Mo(PF3)4 adsorbed on the Si-terminated (10-11) surface of hexagonal MoSi2 was studied in rev-vdW-DF2, where its shortest interfacial Mo–Si bond, adsorbate Mo to surface Si equals 2.57 angstrom, its d_max(Mo-P) within the adsorbate equals 2.42 angstrom and its r(F–P) within the adsorbate equals 1.58 angstrom.